Calculated properties

We ran r2SCAN on NiCo₇ [Fm3̄m] and found that its density ρ is 9.10 g/cm³, its energy above the convex hull of competing phases is 17 meV atom⁻¹, its E_coh is 4.71 eV atom⁻¹ and its total density of states (TDOS) at EF is 0.77 per eV per atom. We ran r2SCAN on ScPbS₂ [R3̄m] and found that its density ρ is 5.26 g/cm³, its E_coh is 4.64 eV atom⁻¹ and its total density of states (TDOS) at EF is 0.149 per eV per atom. We ran r2SCAN on ZnCaSiO₄ [Pnma] and found that its density ρ is 3.82 g/cm³, its energy above the convex hull of competing phases is 25 meV atom⁻¹ and its E_coh is 5.58 eV atom⁻¹. We ran r²SCAN+rVV10 on ZrIn₃Sc₂CuNa₄S₁₂ [P2₁/m] and found that its density ρ is 3.77 g/cm³, its energy above the convex hull of competing phases is 23 meV atom⁻¹ and its E_coh is 4.38 eV atom⁻¹. When Al₂BaSi₄S₁₂ [P4/mcc] is calculated with r²SCAN+rVV10, the density ρ is 2.29 g/cm³ and the E_coh is 4.56 eV atom⁻¹. We ran r²SCAN+rVV10 on Zr₄In₂C₃Bi₂ [P3̄m1] and found that its density ρ is 7.97 g/cm³, its energy above the convex hull of competing phases is 32 meV atom⁻¹, its E_coh is 5.90 eV atom⁻¹ and its total density of states (TDOS) at EF is 0.31 per eV per atom. We ran r2SCAN on Li3MnAu4Sn4 [P-43m] and found that its density ρ is 8.76 g/cm³, its energy above the convex hull of competing phases is 18 meV atom⁻¹, its E_coh is 3.24 eV atom⁻¹ and its total density of states (TDOS) at EF is 0.39 per eV per atom. We ran r2SCAN on Hf₂SiAs₃ [P4̄m2] and found that its density ρ is 9.33 g/cm³, its E_coh is 5.13 eV atom⁻¹ and its total density of states (TDOS) at EF is 0.267 per eV per atom. We ran r2SCAN on TiO2 [Pbca] and found that its density ρ is 4.67 g/cm³, its energy above the convex hull of competing phases is 63 meV atom⁻¹ and its E_coh is 6.72 eV atom⁻¹. Experimentally, TiO2 (phase not stated) has a density of 4170 kg/m³ (rhombic form) and a cohesive energy of 6.45 eV per atom (heats of formation). We ran r²SCAN+rVV10 on K2LiVSe4 [Fddd] and found that its density ρ is 3.36 g/cm³, its energy above the convex hull of competing phases is -8 meV atom⁻¹ and its E_coh is 3.62 eV atom⁻¹. We ran r2SCAN on VK₂RbO₄ [Pnma] and found that its density ρ is 3.23 g/cm³, its energy above the convex hull of competing phases is -9 meV atom⁻¹ and its E_coh is 4.67 eV atom⁻¹. We ran r²SCAN+rVV10 on ZrSc₅N₄ [P3̄m1] and found that its density ρ is 4.46 g/cm³, its energy above the convex hull of competing phases is 38 meV atom⁻¹, its E_coh is 6.40 eV atom⁻¹ and its total density of states (TDOS) at EF is 0.30 per eV per atom.